Computed values

Ag2Cu7Al3 [Imm2], (010) surface, 16.6 Å film
functional: HISS
vacuum work function: 4.39 eV

3R-AlCuO2, rhenium on the copper site (Re_Cu), site fraction 1/16
functional: r2SCAN+rVV10
substitution energy E_sub: 3.48 eV

brownmillerite Al2Ca2O5, arsenic on the oxygen site (As_O) (site 1 of 3), 5% As-doped
functional: hybrid DFT (HSE06)
a-axis lattice constant: 15.14 Å
cell length b: 5.327 Å
c lattice constant: 5.273 Å
⟨d⟩ from the doped site to its 2 NNs: 2.347 Å
relative change in volume per atom: 4.735 %

Al4Cu2Ni3Pt [P3m1, #156], gallium on the aluminum site (Ga_Al) (next to 3 Al, 2 Ni and 3 Pt), site fraction 1/16
functional: DFT (r2SCAN)
a-axis lattice constant: 4.012 Å
c lattice constant: 9.827 Å
⟨d⟩ from the doped site to its 8 NNs: 2.608 Å
relative change in volume per atom: -0.002 %